Simulation summary

Formula & Case & Method & Remark & E(-1/-2) − E$_v$, m-ZrO$_2$ [eV] \\
\hline
O vacancy near the interface of monoclinic ZrO$_2$(001) on amorphous SiO$_2$ & 0.6 Å from interface 2 in a-SiO$_2$, coordinated by 1 Si and 1 Zr & TASK & one site in one model; one charge is only metastable; the same calculation in HSE06 missed its lab check & 5.10 \\